{"formula": "Ti4PdPt3Sn4", "sg": "P-43m", "case": "+2.25% shear strain between [110] and [001]", "xc": "DFT-PBEsol", "direction-averaged hole mass m_h (harmonic mean) [m_e]": 0.787, "energy difference ΔE with respect to the unstrained lattice [meV per atom]": 2.096, "σ_shear [GPa]": 1.534}